* calcium hafnate (space group R-3): PBEsol (remark: doubtful) hole eff. mass (directional harmonic avg.) 2.084 m₀
* CaCdPH (space group P6_3mc), -1% (0001) biaxial strain: LDA theoretical minimum direct band gap 1.436 eV
* C2H6Cl5SeTa (space group Cmc2_1), ε_biax = +2% in the (001) plane, all other strains zero: rVV10 hole eff. mass (directional harmonic avg.) 4.083 m₀, strain energy E_s 1.109 meV per atom, avg. in-plane stress (+ = tension) 0.472 GPa
* Mn4Pt2CuAg (space group C222), +2% (001) biaxial strain: HSE06 theoretical E_gap 0.00 eV
* BiSb3S3Te3 (space group Pm): r2SCAN+D3(BJ) formation energy from the elements -0.23 eV per atom
* TiPtNi2Si4 (space group Pm): r²SCAN atomic volume 13.8 Å^3/atom
* BeCdHgS3 (space group P3m1): MACE-MPA-0 (machine-learned potential) C44 14.70 GPa, Poisson's ratio (Voigt–Reuss–Hill average) 0.363, polycrystalline P-wave velocity 3.949 km/s, shear sound speed (polycrystalline) 1.832 km/s, θ_D from elastic constants 218.2 K
* MgZn4O5 (space group Immm): HSE06 average electron effective mass 0.25 m₀
* C9H5N (space group P-1), ε_biax = +1.5% in the (001) plane, all other strains zero: r2SCAN+rVV10 theoretical E_gap 3.09 eV
* Sb2PTe3 (space group Cm), +1% uniaxial strain along [001]: HSE06+D3(BJ) theoretical E_gap 0.00 eV
* Mg3Cd2HgTe6 (space group Cm), under uniaxial strain of -1.5% in the [100] direction: HSE06 longest Te bond length in the first coordination shell 2.845 Å, average Poisson strain 0.505 %
* AlB5N6 (space group P3m1), -1.2% biaxial strain in the (10-10) plane: PBEsol strain energy E_s 5.927 meV per atom, avg. in-plane stress (+ = tension) -11.10 GPa